Computed values

| crystal | symmetry | system | theory | remark | result |
|---|---|---|---|---|---|
| ferroelectric Pca2_1 Hf0.5Zr0.5O2(111) film sandwiched between Ti(0001) electrodes under short-circuit conditions | - | thickness: 6 cation planes, alloy: ordered, electrodes: hcp Ti strained to the film, model: abrupt single-domain, P reference: cubic fluorite | r²SCAN+rVV10 | this method missed its lab check; the electrode is strained by up to 7.9%; an electrode reconstructed; includes any change in the interface's bonding | change in electron Schottky barrier height on polarization reversal (P away from minus toward the electrode) -0.14 eV; thick-film-scaled change in the interfacial barrier EC − EF on ferroelectric switching (P away from minus toward the electrode) -0.13 eV; λ_eff of the electrode/film interface -0.018 Å |
| 4H-carborundum | No. 186 | nearest-neighbor V_{Si}–C_{Si} pair, 4H polytype, charge -1, spin 3/2, on the hexagonal site of Si and the quasi-cubic site of Si, about Cs symmetry, nucleus: Si with 4 C at 1.82 to 1.90 Å, 3.79 Å from the atom with the most spin, mean of 2 alike | DFT-HSE06 | the isotropic part lacks core polarization | isotropic hyperfine constant a(²⁹Si) 10.2 MHz; ²⁹Si anisotropic hyperfine parameter b (with A∥ = a + 2b) -0.19 MHz |
| Rh on W's site in amorphous W50Si20N30 | - | mean over sites | PBEsol on r²SCAN geometries | not checked against measurements; a learned potential made the glass; sites were chosen for an easy hop of the host's atom | dopant–vacancy pair binding energy, adjacent W vacancy, positive if attractive 0.32 eV; vacancy-mechanism activation energy referenced to W self-diffusion, ΔEm − Eb with Eb positive for attraction -1.04 eV |
| the gas-phase dissociation CoH(CO)2⁻ → Co(CO)2⁻ + H | - | - | ωB97M-V//ωB97X-D3(BJ) | not checked against measurements; the double hybrid and the other functionals disagree; a ground state's spin is unsure; spin-contaminated | dissociation energy at 0 K 2.72 eV |